r2SCAN run on 4H-silicon carbide [No. 186], hydrogen-gallium pair (Hᵢ–Ga_Si), 4H polytype, charge 0, C1 symmetry, atom: the defect's H, with 1 C and 1 Ga as neighbours finished: largest principal self-force constant with all other atoms frozen = 30.4 eV/Å², on-site force constant along the intermediate principal axis (all other atoms fixed) = 5.88 eV/Å², minimum principal value of the onsite force-constant tensor Φii (all other atoms clamped) = 1.36 eV/Å², EZP(H) − EZP(D) in the harmonic approximation = 83 meV
HSE06 run on HfO₂/Si(001) interface with a nearby oxygen vacancy, interface 2 between the lower (001) face of Si and amorphous HfO₂, 3.2 Å into the HfO₂, 3 Hf nearest neighbours (remark: one site in one model) finished: total spin moment in charge state +1 = 1 Bohr magnetons, smallest Hf-Hf interatomic distance across the vacant site (charge state +1) = 3.39 Å, Hirshfeld spin moment of the Hf atom carrying the most spin, charge state +1 = 0.34 Bohr magnetons
optB88-vdW//rev-vdW-DF2 run on SiF₂N(CH₃)₂(a) → SiFN(CH₃)₂(a) + F(a) on NiSi(111)-Ni/Si (remark: the same calculation in rev-vdW-DF2 missed its lab check; no saddle, as the path falls straight to the products) finished: activation energy along the proposed path, from the adsorbed reactant = 0.79 eV
harmonic transition-state theory on rev-vdW-DF2 run on scission of surface-bound CCN into surface-bound CN and a carbon adatom on the Al termination of Al₃Ti(110) (remark: this method missed its lab check on barriers; a much lower path may exist) finished: log₁₀ of the forward rate constant kf (s⁻¹) at 200 °C = -7.0, log₁₀ of the forward rate constant kf (s⁻¹) at 300 °C = -3.5, log₁₀ of the forward rate constant kf (s⁻¹) at 400 °C = -1.0, log10 of the site-normalized backward rate constant in s⁻¹ at unit coverages, 300 °C = 6.8
transition-state theory on r2SCAN+rVV10 run on amorphous Al₂O₃ surface bearing 7.2 OH groups per nm², reaction O-H* + SiH3Cl → O-SiH3* + HCl, at a gas pressure of 10 Pa, in a 1.11 nm² simulation cell (remark: this method missed its lab check on sticking probabilities; a higher saddle may lie on the way; includes a surface proton's move; one patch of a glass that a learned potential made; other bonds change too; the saddle may be that of another motion; the slab has a lower form) finished: activation energy for reaction out of the adsorbed state from the Arrhenius equation at 250 °C = 0.63 eV, log10 of the pre-exponential factor for the reaction from the adsorbed state in s⁻¹ at 250 °C = 12.5, log k (base 10, k in s⁻¹) for the surface reaction from the adsorbed state at 250 °C = 6.4
r2SCAN+rVV10 run on MFM capacitor at 0 V (ferroelectric: tetragonal P4mm PbZr₀.₅Ti₀.₅O₃ (001), both electrodes: Cu (001)), 17 cation planes thick, ending in (Zr,Ti)O2, ordered alloy, fcc Cu strained to fit the film, abrupt single-domain model, planes counted from the interface that the polarization points away from (remark: not checked against measurements) finished: cation–anion polar displacement along the film normal in cation plane 1 = 0.34 Å, cation–anion polar displacement along the film normal in cation plane 2 = 0.39 Å, cation–anion polar displacement along the film normal in cation plane 3 = 0.33 Å, cation–anion polar displacement along the film normal in cation plane 4 = 0.43 Å, cation–anion polar displacement along the film normal in cation plane 5 = 0.33 Å, cation–anion polar displacement along the film normal in cation plane 6 = 0.44 Å
transition-state theory on ωB97M(2)//PBE0-D3(BJ) run on gas-phase reaction PBr3 + H2O → PBr2(OH) + HBr (remark: not checked against measurements; the barrier from the reactants' complex may be much higher) finished: log10 k_eff (s⁻¹) per molecule at 100 Pa co-reactant pressure and 200 °C = -17.3, log10 k_eff (s⁻¹) per molecule at 100 Pa co-reactant pressure and 300 °C = -13.8, log10 k_eff (s⁻¹) per molecule at 100 Pa co-reactant pressure and 400 °C = -11.4
transition-state theory on rev-vdW-DF2//r2SCAN+rVV10 run on clean (110) facet of W, reaction Ta(NMe2)5 → Ta(NMe2)4* + NMe2* (Ta(NMe2)5 = pentakis(dimethylamido)tantalum) at a full inhibitor layer of acetic acid (bound by AcOH → C2H3O2* + ½ H2; 7.4 per nm²), at a gas pressure of 10 Pa, in a 1.48 nm² simulation cell (remark: not checked against measurements; a surface atom is drawn up, over an unknown barrier; from a constrained structure, not a true saddle; the inhibitors move aside, over an unknown barrier; with estimated vibrations) finished: activation energy for reaction out of the adsorbed state from the Arrhenius equation at 250 °C = 7.55 eV, log k (base 10, k in s⁻¹) for the surface reaction from the adsorbed state at 250 °C = -63.1, log10 of the reactive sticking probability at 250 °C = -78.6
ωB97X-D3(BJ) run on intermediate in the gas-phase ligand-exchange reaction Ga(C₂H₅)₃ + BH₃ → GaH(C₂H₅)₂ + BH₂CH₂CH₃, spin multiplicity 1, containing both the breaking and the forming bonds finished: r_Ga–C (bond cleaved in the reaction) = 2.31 Å, Mayer bond order of the reaction's scissile Ga–C bond = 0.30, r_B–H (bond cleaved in the reaction) = 1.30 Å, Mayer bond order of the reaction's scissile B–H bond = 0.48, Ga–H distance (bond formed in the reaction) = 1.74 Å, gallium-hydrogen bond order from Mayer analysis for the bond that the reaction forms = 0.46
HSE06 run on monoclinic ZrO2 [P21/c], interstitial C, charge +3, spin 1/2, about C1 symmetry, nucleus: O with 1 C at 1.35 Å and 3 Zr at 2.21 to 2.35 Å, 1.35 Å from the atom with the most spin (remark: this charge is never the stable one) finished: spin-up minus spin-down p occupation in the atom's PAW sphere = 0.071 electrons
transition-state theory on r2SCAN+rVV10 run on amorphous SiO2 with 4.1 OH per nm², carrying the product of O-H* + Mo(cht)(CO)3 → O-Mo(CO)3(cht·H)*, H2 adsorbed, 1.45 nm² supercell (remark: not checked against measurements; one patch of a glass that a learned potential made; the slab has a lower form) finished: Arrhenius activation energy of molecular desorption at 250 °C = 0.06 eV, log10 of the prefactor of molecular desorption in s⁻¹ at 250 °C = 13.3, log10(k_des/s⁻¹) for molecular desorption at 150 °C = 12.6, log10(k_des/s⁻¹) for molecular desorption at 250 °C = 12.8, log10(k_des/s⁻¹) for molecular desorption at 350 °C = 12.9, log10(k_des/s⁻¹) for molecular desorption at 450 °C = 12.9
optB88-vdW//r2SCAN+rVV10 run on amorphous Si₃N₄ with 4.3×10¹⁴ cm⁻² NH₂ and 4.3×10¹⁴ cm⁻² NH, tetrakis(dimethylamido)titanium adsorbed on a full inhibitor layer of acetic acid (bound by AcOH + NH2* → C2H3O2* + NH3; 4.3 per nm²), less one molecule per cell,, 1.16 nm² supercell (remark: not checked against measurements; one patch of a glass that a learned potential made; the slab has a lower form) finished: molecular ΔE_ads (negative for binding) = -1.08 eV
HSE06 on r2SCAN geometries run on amorphous oxide with a metal composition of In:Ga:Zn = 2:2:1, O atom (bonded to 1 In and 2 Ga; 3.23 Å from the defect) at interstitial H (charge -1; as a hydroxyl; nearest metals Ga at 2.7 Å, Zn at 2.7 Å, In at 2.9 Å, In at 2.9 Å and In at 3.1 Å) (remark: such values missed their lab check; a learned potential made the glass; metals trap two of the electrons, and in HSE06 such forms are almost never as stable as charge +1) finished: C_Q(¹⁷O) = 5.57 MHz
a collision-limit estimate on PBE0-D3(BJ) run on gas-phase reaction [V(OEt)4]2 → 2 V(OEt)4 (remark: not checked against measurements; a ground state's spin is unsure) finished: log10 of an upper bound on the high-pressure rate constant in s⁻¹ at 200 °C = 10.7, log10 of an upper bound on the high-pressure rate constant in s⁻¹ at 300 °C = 12.6
r2SCAN run on interfacial Co at coincident Mo(001)/TiN(001), one solute atom per 0.79 nm², with TiN strained -0.7% and -0.7% to fit a 8:9 surface-cell match at 45° rotation (remark: not checked against measurements; an idealized interface, with no sites tried inside the TiN) finished: ΔE_seg^s, bulk Mo substitutional site → TiN fracture surface (negative if segregation is favored) = 1.86 eV
r2SCAN run on an interstitial O2 molecule in amorphous In-Zn oxide (In:Zn = 1:5), at a site beside a void where it rests at charge 0 as a triplet O2 molecule, with O bonded to Zn at 2.27 Å, and O bonded to Zn at 2.34 Å, Zn at 2.50 Å, Fermi level at the conduction band minimum, against O2 gas (remark: a learned potential made the glass; not checked against measurements, and a related check on crystals missed; without dispersion; one site in one model; in a larger cell the conduction band may take its electrons) finished: E_f (q = -2) = 0.07 eV
binary-encounter-Bethe (BEB) theory on Hartree-Fock orbitals with an ωB97M-V threshold run on gaseous InF(NH2)2, name: diamidofluoroindium (remark: not checked against measurements) finished: σ_max (total electron-impact ionization) = 9.54 Å², position of the maximum in the electron ionisation cross-section = 92 eV
scalar-relativistic r2SCAN run on an isolated pair of neutral B and Y atoms, lowest electronic state found, the interaction energy over the bare nuclei's repulsion (remark: not checked against measurements) finished: Coulomb screening function at an internuclear distance of 1.5 Å = 0.00127, Coulomb screening function at an internuclear distance of 1.6 Å = 0.000457, Coulomb screening function at an internuclear distance of 1.8 Å = -0.000626, Coulomb screening function at an internuclear distance of 2 Å = -0.00168
r2SCAN+rVV10 run on R3c LiTaO₃ with a 180° domain wall on (101̄0), X-wall, -2% biaxial strain in the basal plane finished: Li mean bond length (domain interior) = 2.101 Å, Ta mean bond length (domain interior) = 1.984 Å, d_mean(Li) at the domain wall = 2.117 Å, d_mean(Ta) at the domain wall = 1.978 Å, average Li bond length at the saddle point of domain-wall motion = 2.102 Å, average Ta bond length at the saddle point of domain-wall motion = 1.977 Å
r2SCAN run on amorphous In-Ga-Zn oxide (In:Ga:Zn = 1:1:2), O atom (bonded to 1 Ga and 2 Zn at 1.81 to 1.96 Å), defect-free, quenched sample 2 (remark: such values missed their lab check; a learned potential made the glass) finished: C_Q(¹⁷O) = 4.85 MHz, asymmetry ηQ of the quadrupole coupling tensor = 0.82
ωB97M-V//r2SCAN+rVV10 run on alpha-AlF₃ (011̄2), 5-fold coordinated site, reaction Al* + 3 F* + 2 HNMe2(g) → Al vacancy + AlF(NMe2)2(g) + 2 HF(g) at a top Al atom (originally bonded to 5 F), 1.92 nm² surface cell (remark: r2SCAN+rVV10 missed its lab check on which materials etch) finished: overall reaction energy per atom removed = 7.42 eV
PBEsol run on polar orthorhombic (Pca21) ZrO2 with Y on 6.25% of the cation sites, Ti on 3.12% of the cation sites and compensating vacancies on 1.56% of the O sites, stress-free, one quasi-random Zr29Y2TiO63 cell, uniform polarization reversal through the tetragonal structure (remark: the same calculation in r2SCAN+rVV10 missed its lab check; real films switch at far lower fields) finished: intrinsic coercive field from max. dE/dP along the path, forward switching = 6.9 MV/cm, Ec (intrinsic, max. path slope, backward) = 6.8 MV/cm
ωB97M-V//ωB97X-D3(BJ) run on gas-phase dissociative electron attachment e⁻ + GeMe → Ge⁻ + CH3 (remark: not checked against measurements) finished: thermochemical threshold at 0 K = 1.45 eV
LDA run on 4H polytype of PbZrO₃, relaxed to zero stress (remark: not checked against measurements; the 4H hexagonal cell's phonons weren't tested) finished: E − E_perovskite = 460.2 meV per formula unit